Computed values

tolovkite (IrSbS) (P213), holes | r2SCAN+SOC | S at carrier concentration 1e+18 cm⁻³ and T = 600 K 658 μV K⁻¹ | S at carrier concentration 1e+19 cm⁻³ and T = 600 K 460 μV K⁻¹ | S at carrier concentration 1e+20 cm⁻³ and T = 600 K 267 μV K⁻¹ | S at carrier concentration 1e+21 cm⁻³ and T = 600 K 104 μV K⁻¹
PbTe (P63/mmc), electrons | HSE06+SOC | S at carrier concentration 1e+18 cm⁻³ and T = 600 K 3 μV K⁻¹ | S at carrier concentration 1e+19 cm⁻³ and T = 600 K -7 μV K⁻¹ | S at carrier concentration 1e+20 cm⁻³ and T = 600 K -59 μV K⁻¹
InMo<sub>3</sub>Se<sub>3</sub> (indium molybdenum selenide) (P6<sub>3</sub>/m), holes | HSE06+SOC | S at carrier concentration 1e+18 cm⁻³ and T = 600 K 2 μV K⁻¹ | S at carrier concentration 1e+19 cm⁻³ and T = 600 K 3 μV K⁻¹ | S at carrier concentration 1e+20 cm⁻³ and T = 600 K 4 μV K⁻¹
ordered Hg<sub>0.4</sub>Cd<sub>0.6</sub>Se<sub>0.2</sub>S<sub>0.8</sub> (I-4m2), CB electrons | HSE06+SOC | S at carrier concentration 1e+18 cm⁻³ and T = 600 K -312 μV K⁻¹ | S at carrier concentration 1e+19 cm⁻³ and T = 600 K -139 μV K⁻¹ | S at carrier concentration 1e+20 cm⁻³ and T = 600 K -42 μV K⁻¹
NaTbSe<sub>2</sub> (sodium terbium selenide) (R-3m), holes | HSE | S at carrier concentration 1e+18 cm⁻³ and T = 600 K 667 μV K⁻¹ | S at carrier concentration 1e+19 cm⁻³ and T = 600 K 470 μV K⁻¹ | S at carrier concentration 1e+20 cm⁻³ and T = 600 K 280 μV K⁻¹ | S at carrier concentration 1e+21 cm⁻³ and T = 600 K 121 μV K⁻¹
vacancy-ordered double perovskite Rb2PdBr6 (Fm-3m), electrons | r2SCAN+SOC (remark: The undoped crystal's own electrons and holes change the coefficient by 10 μV/K or more up to 10¹⁸ per cm³ at 600 K and up to 10¹⁹ at 900 K, and the second set's often at heavier doping and lower temperature too. Those values hang on the gap, and on giving electrons and holes the same relaxation time. r2SCAN usually makes a gap too narrow. HSE06 gives these bands a gap of 1.22 eV) | S at carrier concentration 1e+18 cm⁻³ and T = 600 K -390 μV K⁻¹ | S at carrier concentration 1e+19 cm⁻³ and T = 600 K -375 μV K⁻¹ | S at carrier concentration 1e+20 cm⁻³ and T = 600 K -193 μV K⁻¹ | S at carrier concentration 1e+21 cm⁻³ and T = 600 K -58 μV K⁻¹
Sc2(CN2)3 (R-3c), electrons | r2SCAN+SOC | S at carrier concentration 1e+18 cm⁻³ and T = 600 K -808 μV K⁻¹ | S at carrier concentration 1e+19 cm⁻³ and T = 600 K -609 μV K⁻¹ | S at carrier concentration 1e+20 cm⁻³ and T = 600 K -411 μV K⁻¹ | S at carrier concentration 1e+21 cm⁻³ and T = 600 K -213 μV K⁻¹
ordered Mg<sub>0.5</sub>Zn<sub>0.5</sub>S (P-4m2), CB electrons | r2SCAN+SOC | S at carrier concentration 1e+18 cm⁻³ and T = 600 K -401 μV K⁻¹ | S at carrier concentration 1e+19 cm⁻³ and T = 600 K -211 μV K⁻¹ | S at carrier concentration 1e+20 cm⁻³ and T = 600 K -70 μV K⁻¹
Ga<sub>7</sub>S<sub>10</sub> (gallium sulfide) (R32), CB electrons | HSE06+SOC | S at carrier concentration 1e+18 cm⁻³ and T = 600 K -668 μV K⁻¹ | S at carrier concentration 1e+19 cm⁻³ and T = 600 K -469 μV K⁻¹ | S at carrier concentration 1e+20 cm⁻³ and T = 600 K -273 μV K⁻¹ | S at carrier concentration 1e+21 cm⁻³ and T = 600 K -89 μV K⁻¹
Zn2GeO4 (P4122), holes | HSE06+SOC | S at carrier concentration 1e+18 cm⁻³ and T = 600 K 805 μV K⁻¹ | S at carrier concentration 1e+19 cm⁻³ and T = 600 K 607 μV K⁻¹ | S at carrier concentration 1e+20 cm⁻³ and T = 600 K 409 μV K⁻¹ | S at carrier concentration 1e+21 cm⁻³ and T = 600 K 215 μV K⁻¹
β-quartz-type aluminium phosphate, holes | HSE06+SOC | S at carrier concentration 1e+18 cm⁻³ and T = 600 K 849 μV K⁻¹ | S at carrier concentration 1e+19 cm⁻³ and T = 600 K 651 μV K⁻¹ | S at carrier concentration 1e+20 cm⁻³ and T = 600 K 452 μV K⁻¹ | S at carrier concentration 1e+21 cm⁻³ and T = 600 K 254 μV K⁻¹
ordered Ga<sub>0.75</sub>Al<sub>0.25</sub>P (I-42m), CB electrons | HSE06+SOC | S at carrier concentration 1e+18 cm⁻³ and T = 600 K -604 μV K⁻¹ | S at carrier concentration 1e+19 cm⁻³ and T = 600 K -406 μV K⁻¹ | S at carrier concentration 1e+20 cm⁻³ and T = 600 K -216 μV K⁻¹ | S at carrier concentration 1e+21 cm⁻³ and T = 600 K -79 μV K⁻¹
C<sub>6</sub>H<sub>3</sub>Li<sub>2</sub>N<sub>3</sub>O<sub>7</sub> (P2<sub>1</sub>), CB electrons | r2SCAN+SOC | S at carrier concentration 1e+18 cm⁻³ and T = 600 K -743 μV K⁻¹ | S at carrier concentration 1e+19 cm⁻³ and T = 600 K -544 μV K⁻¹ | S at carrier concentration 1e+20 cm⁻³ and T = 600 K -346 μV K⁻¹ | S at carrier concentration 1e+21 cm⁻³ and T = 600 K -149 μV K⁻¹
tellurium tetrafluoride (TeF<sub>4</sub>) (P2<sub>1</sub>2<sub>1</sub>2<sub>1</sub>), CB electrons | HSE06+SOC | S at carrier concentration 1e+18 cm⁻³ and T = 600 K -717 μV K⁻¹ | S at carrier concentration 1e+19 cm⁻³ and T = 600 K -519 μV K⁻¹ | S at carrier concentration 1e+20 cm⁻³ and T = 600 K -323 μV K⁻¹ | S at carrier concentration 1e+21 cm⁻³ and T = 600 K -142 μV K⁻¹
Dy(OH)<sub>2</sub>Cl (P2<sub>1</sub>/m), CB electrons | HSE | S at carrier concentration 1e+18 cm⁻³ and T = 600 K -580 μV K⁻¹ | S at carrier concentration 1e+19 cm⁻³ and T = 600 K -383 μV K⁻¹ | S at carrier concentration 1e+20 cm⁻³ and T = 600 K -197 μV K⁻¹ | S at carrier concentration 1e+21 cm⁻³ and T = 600 K -71 μV K⁻¹
BaMo2TeO9 (P21), electrons | HSE06+SOC (remark: The electrons are so heavy that they may hop rather than move in bands, which the calculation assumes) | S at carrier concentration 1e+18 cm⁻³ and T = 600 K -813 μV K⁻¹ | S at carrier concentration 1e+19 cm⁻³ and T = 600 K -614 μV K⁻¹ | S at carrier concentration 1e+20 cm⁻³ and T = 600 K -416 μV K⁻¹ | S at carrier concentration 1e+21 cm⁻³ and T = 600 K -213 μV K⁻¹